Simulation summary

With DFT (PBE), we obtain for a (11-20)-oriented surface of lithium gallium sulfide (space group R3m) (9.0 Å thin film) a mean NN distance of 2.345 angstrom, a film thickness (nucleus to nucleus) of 7.888 angstrom and a shortest interatomic distance of 2.273 angstrom.
Calculations on a (11-20)-oriented surface of ScZnAlO4 (space group R3m) (6.5 Å thin film) with DFT (PBEsol) yield a mean NN distance of 1.875 angstrom, a film thickness (nucleus to nucleus) of 5.425 angstrom and a shortest interatomic distance of 1.773 angstrom.
With DFT (PBEsol), we obtain for a sheet of VSnS4 a mean NN distance of 2.397 angstrom, a vertical height h between the lowest and highest atoms of 2.869 angstrom, a unit-cell edge length a of 3.404 angstrom, a cell parameter along the b axis of 6.214 angstrom and a S–neighbour distance averaged over the 3 closest atoms of 2.466 angstrom.
Calculations on a (11-20)-oriented surface of NiPt (space group P-6m2) (8.2 Å thin film) with DFT (PBE) yield a mean NN distance of 2.514 angstrom, a film thickness (nucleus to nucleus) of 6.720 angstrom and a shortest interatomic distance of 2.441 angstrom.